Computed values

PBE run on rhombohedral Hf3TiC3N in R3m, no. 160, neutral vacant nitrogen site, supercell size: 32 atoms, reference: pure elements finished: formation energy = 3.4 eV
r2SCAN run on K2S in Fm-3m, (111) surface, 4.2 Å film finished: average distance from each atom to its closest neighbor = 3.208 angstrom, film thickness measured between the outermost atomic centers = 2.138 angstrom, minimum atomic pair distance r_min = 3.208 angstrom
revPBE run on (111) L12 In3Sc surface, 12.9 Å thick film finished: work function = 3.9 eV
SevenNet-0 (machine-learned potential) run on tetragonal SiGeO4 in P-4m2, no. 115, neutral vacant silicon site, supercell size: 24 atoms, reference: pure elements (remark: doubtful: it includes the strain energy of another functional's geometry) finished: formation energy = 13.4 eV